First-principles data

r²SCAN+rVV10 predicts that a surface F atom (bonded to Si of the adsorbate; 0.2 Å below the adsorbate-free surface's top heavy atom) beside reacted SiH3(NMe2) (split into C2H8FNSi (with F from the slab, with no bond to the surface) and H (on Si)) on Si(100)-(2×1), with one F on each dimer atom (coverage 0.85 per nm²) (remark: other products may be lower) has a r(F_surf–Si_ads) of 1.63 Å.